{"compound": "HgZnSb", "space_group": "P63mc, No. 186", "method": "GGA-PBEsol", "remark": "doubtful", "density of states within about 0.2 eV of the Fermi energy [states/eV per atom]": 0.455}
{"compound": "CoPtZrHf", "space_group": "F-43m, No. 216", "method": "r²SCAN", "atomic volume [Å³ per atom]": 17.5}
{"compound": "potassium hexaboride (KB6)", "space_group": "Pm-3m, No. 221", "method": "LDA", "ΔHf [eV atom⁻¹]": -0.02}
{"compound": "Cr2SnC", "space_group": "R3m", "method": "MACE-MPA-0 (machine-learned potential)", "atomic volume [Å³ per atom]": 13.0}